The neutral tin self-interstitial in Sn2SO3 (space group R-3m) (24-atom cell, from the pure elements) was studied in r²SCAN, where its formation energy E_f equals 1.84 eV.

Within r²SCAN, the Si-I(111) surface (9.4 Å film, hydrogen-capped) is found to have an ionization energy of 4.96 eV.

Lead incorporated on the indium sublattice in LaPd2In (space group P6_3/mmc) (1 in 8) was studied in PBE (remark: doubtful: it includes the strain energy of another functional's geometry), where its substitutional energy equals 0.54 eV.

Within LDA, Ga3PAsSb (space group Imm2) (remark: without LO-TO splitting) is found to have a maximum zone-center phonon frequency (no LO-TO splitting) of 339 cm^-1.